{"compound": "rhombohedral ordered MgGe0.5Si0.5O3", "space_group": "#146", "method": "r2SCAN+D3(BJ)", "computed minimum direct band gap [eV]": 5.607}
{"compound": "γ-In2Se3", "method": "PBE", "computed minimum direct band gap [eV]": 1.094, "experiment": "band gap = 1.81 eV (γ)"}
{"compound": "rhombohedral B6 O1", "space_group": "#166", "system": "uniaxial strain ∥ [1-100]: +0.8%", "method": "HSE06@PBE", "computed minimum direct band gap [eV]": 2.813}
{"compound": "rock-salt BaS", "space_group": "#225", "system": "+2% strain along the [001] axis, no transverse cell relaxation", "method": "HSE06", "computed minimum direct band gap [eV]": 3.336, "experiment": "unstrained BaS (NaCl structure, Fm-3m): smallest direct gap = 3.94 eV (2 K, at X)"}
{"compound": "Al3InP4", "space_group": "P-43m", "method": "rev-vdW-DF2", "computed minimum direct band gap [eV]": 1.763}
{"compound": "orthorhombic ordered TiSn0.5Ge0.5O4", "space_group": "#35", "system": "same cell size and shape as Si2SnGeO8", "method": "LDA", "computed minimum direct band gap [eV]": 1.673}
{"compound": "hexagonal CsInO2 (cesium indium oxide)", "space_group": "#194", "system": "at 8 gigapascals", "method": "WC", "computed minimum direct band gap [eV]": 2.441}
{"compound": "InGaAs2", "space_group": "Pmn21", "method": "PBEsol0", "computed minimum direct band gap [eV]": 1.205, "experiment": "Ga0.5In0.5As (alloy, F-43m): band gap = 0.72 eV (polycrystal, 300 K, direct, n = 5e16 to 2.5e18 cm-3, photoconductivity)"}